First-principles data

- Ti6Co5Ir (Immm, #71): HSE06 magnetic moment per atom 0.45 μ_B/atom
- (001) CrB-type NiB surface, t_film = 10.4 Å: r2SCAN+rVV10 DOS within ~0.2 eV of EF 0.270 states/eV per atom